Simulation summary

Sr2HfZrO6 (P4/mmm) / r2SCAN meta-GGA / formation enthalpy -3.58 eV/atom
PdTaGe (P-62m) / DFT (PBE) / formation enthalpy -0.33 eV/atom
diphosphorus trisulfide (C2/m) / r2SCAN+D3(BJ) (remark: doubtful: it includes the strain energy of another functional's geometry) / formation enthalpy -0.09 eV/atom; vs measured: P2S3 (phase not stated): formation enthalpy = -80 kJ/mol, or -0.166 eV/atom
ZrSSe (P3m1) / r2SCAN meta-GGA (remark: doubtful: it includes the strain energy of another functional's geometry) / formation enthalpy -1.69 eV/atom